Computed values

| Compound | Space group | Case | Functional | Energy of the cheapest swap of two unlike atoms [eV] |
|---|---|---|---|---|
| PtSiSb | #61 | - | r2SCAN+rVV10 | 0.82 |
| spinel CdIn2S4 | - | - | r²SCAN | 0.48 |
| AgGaGeSe4 | I-4 | elements: metals | r2SCAN+rVV10 | 0.35 |
| Ir3Cu | #166 | - | r²SCAN | 0.74 |